{"compound": "amorphous InGaZnO4 generated with a cooling rate of 270 K/ps", "system": "O atom (bonded to 1 In, 1 Ga and 1 Zn; to 2 In, 1 Ga and 1 Zn without the defect; 3.06 Å from the defect) at an O vacancy holding two H (charge 0; as two H on metals; the missing O was bonded to 2 In and 1 Ga; nearest metals Ga at 1.8 Å, In at 2.3 Å, Zn at 2.8 Å, In at 2.9 Å and Zn at 3.5 Å)", "method": "r²SCAN", "remark": "not checked against measurements; a learned potential made the glass; includes a lasting rearrangement of the glass; with the core hole its sign may differ", "initial-state O 1s binding-energy shift (relative to its element's mean in the defect-free film) [eV]": -0.17, "initial-state O 1s binding-energy shift (relative to the same atom without the defect) [eV]": -0.32}